formula	symmetry	system	method	remark	highest optical phonon frequency at Γ [1/cm]
Li2MgBi	P4/mmm	-	PBE+D3(BJ)	without LO-TO splitting	329
PTaO4	Cmmm	+1% axial strain in the [010] direction	PET-OMAD-S (machine-learned potential)	without LO-TO splitting	756
MoPtSi	F-43m	-	PBEsol	without LO-TO splitting	260
ordered HfSiSe0.5S0.5	P4mm	-	PBE	without LO-TO splitting	343